Calculated properties

Q: What does DFT-PBEsol give for PdNi(112̄0) surface (R3̄m) (9.3 Å film)?
A: The γ_surf is 2.1 J/m^2.

Task: estimate the PET-OMat-S (machine-learned potential) result for Tl₂AlInSe₄(100) surface (I4̄2m) (12.0 Å film).
Answer: γ_surf 0.1 J/m^2

Q: What does revPBE give for rock-salt indium mononitride(001) surface (9.3 Å film) (remark: doubtful: it includes the strain energy of another functional's geometry)?
A: The γ_surf is 0.5 J/m^2.

Q: What does DFT (LDA) give for CaBe₂Ge₂(100) surface (P4/nmm) (10.1 Å film) (remark: doubtful: it includes the strain energy of another functional's geometry)?
A: The γ_surf is 1.2 J/m^2.

Q: What does CHGNet 0.3.0 (machine-learned potential) give for the (10-10) surface of L11 PtCu (R-3m) (6.2 Å film)?
A: The γ_surf is 1.2 J/m^2.

Q: What does SevenNet-0 (machine-learned potential) give for the (10-11) surface of Cu4Al (R-3m) (9.0 Å film)?
A: The γ_surf is 1.2 J/m^2.

Q: What does DFT-r2SCAN give for ordered Cd₀.₅Zn₀.₅Se(112̄0) surface (R3m) (4.1 Å film)?
A: The γ_surf is 0.3 J/m^2.

Task: estimate the MACE-MPA-0+D3(BJ) (machine-learned potential) result for tetragonal silver indium disulfide(110) surface (6.2 Å film).
Answer: γ_surf 0.6 J/m^2

Task: estimate the PET-MAD-S 1.6 (machine-learned potential) result for LaCu₂Si₂(100) surface (I4/mmm) (4.2 Å film).
Answer: γ_surf 1.5 J/m^2

Q: What does DFT-PBE give for half-Heusler ZrPdSn(110) surface (11.2 Å film) (remark: doubtful: it includes the strain energy of another functional's geometry)?
A: The γ_surf is 1.7 J/m^2.

Q: What does PET-OMat-S (machine-learned potential) give for hcp scandium(0001) surface (P6₃/mmc) (5.1 Å film)?
A: The γ_surf is 1.0 J/m^2.

Q: What does WC give for In₂Ga(001) surface (I4/mmm) (18.9 Å film) (remark: doubtful: it includes the strain energy of another functional's geometry)?
A: The γ_surf is 0.5 J/m^2.

Task: estimate the DFT-PBEsol result for the (110) surface of MgAg2La (Fm-3m) (10.1 Å film).
Answer: γ_surf 0.9 J/m^2

Q: What does PBEsol+D3(BJ) give for the (110) surface of zinc-blende GaAs (F-43m) (12.1 Å film) (remark: doubtful: it includes the strain energy of another functional's geometry)?
A: The γ_surf is 1.0 J/m^2.
As measured, it has a surface energy of 0.86 J/m² (zinc-blende, (110) face).

Task: estimate the SevenNet-l3i5 (machine-learned potential) result for RuNiAl₃(100) surface (I4mm) (7.6 Å film).
Answer: γ_surf 2.1 J/m^2

Q: What does PW91 give for the (0001) surface of alpha-quartz SiO2 (P3221) (5.5 Å film) (remark: doubtful: it includes the strain energy of another functional's geometry)?
A: The γ_surf is 2.3 J/m^2.
Experimentally, SiO2 (quartz, P3121) has a mean surface energy of 0.78 J/m² (powder).